Within r2SCAN+rVV10, CaSr2AsCl3 (space group P4/mmm, #123) is found to have an electron DOS effective mass of 1.3 m_0, an effective density of states in the conduction band at room temperature of 3.5e+19 per cm³, a splitting between the lowest and second-lowest conduction bands of 0.00 eV, a hole eff. mass of 0.48 m_0, a valence band DOS mass of 0.85 m_0 and an effective density of states in the valence band at room temperature of 2e+19 per cm³.
Within r2SCAN meta-GGA, SrZnO2 (space group Pna21) is found to have an electron DOS effective mass of 0.36 m_0, an effective density of states in the conduction band at room temperature of 5.4e+18 per cm³, a splitting between the lowest and second-lowest conduction bands of 2.49 eV, a hole eff. mass of 9.7 m_0, a valence band DOS mass of 11 m_0 and an effective density of states in the valence band at room temperature of 9.5e+20 per cm³.
Within r2SCAN+rVV10, C7H6K3N3O4PbS3 (space group P21/m) is found to have an electron DOS effective mass of 2.9 m_0, an effective density of states in the conduction band at room temperature of 1.2e+20 per cm³, a splitting between the lowest and second-lowest conduction bands of 0.00 eV, a hole eff. mass of 4.5 m_0, a valence band DOS mass of 6.4 m_0 and an effective density of states in the valence band at room temperature of 4e+20 per cm³.
Within r2SCAN+rVV10, LiFrTe (space group P4/nmm, #129) is found to have an electron DOS effective mass of 0.25 m_0, an effective density of states in the conduction band at room temperature of 3.1e+18 per cm³, a splitting between the lowest and second-lowest conduction bands of 0.02 eV, a hole eff. mass of 1.1 m_0, a valence band DOS mass of 2.1 m_0 and an effective density of states in the valence band at room temperature of 7.5e+19 per cm³.
Within r2SCAN+rVV10, Cs3Na2SnP3 (space group Cmce) is found to have an electron DOS effective mass of 0.86 m_0, an effective density of states in the conduction band at room temperature of 2e+19 per cm³, a splitting between the lowest and second-lowest conduction bands of 0.00 eV, a hole eff. mass of 2.9 m_0, a valence band DOS mass of 5.9 m_0 and an effective density of states in the valence band at room temperature of 3.6e+20 per cm³.
Sc3VO7 (space group C2221) was studied in r2SCAN meta-GGA, where its electron DOS effective mass equals 2.3 m_0, its effective density of states in the conduction band at room temperature equals 8.8e+19 per cm³, its splitting between the lowest and second-lowest conduction bands equals 0.12 eV, its hole eff. mass equals 1.7 m_0, its valence band DOS mass equals 1.7 m_0 and its effective density of states in the valence band at room temperature equals 5.8e+19 per cm³.
Within r2SCAN+rVV10, CdBrCl (space group R3m) is found to have an electron DOS effective mass of 0.33 m_0, an effective density of states in the conduction band at room temperature of 4.8e+18 per cm³, a splitting between the lowest and second-lowest conduction bands of 2.53 eV, a hole eff. mass of 2.7 m_0, a valence band DOS mass of 5.9 m_0 and an effective density of states in the valence band at room temperature of 3.6e+20 per cm³.
Ac2TbNa3S6 (space group C2/m, #12) was studied in r2SCAN+rVV10, where its electron DOS effective mass equals 0.88 m_0, its effective density of states in the conduction band at room temperature equals 2.1e+19 per cm³, its splitting between the lowest and second-lowest conduction bands equals 0.48 eV, its hole eff. mass equals 2.1 m_0, its valence band DOS mass equals 4.7 m_0 and its effective density of states in the valence band at room temperature equals 2.6e+20 per cm³.